Computed values

When Tl2Mn(SO4)2·6H2O (P21/c) is calculated with r2SCAN+U+rVV10, the bulk modulus is 30 GPa.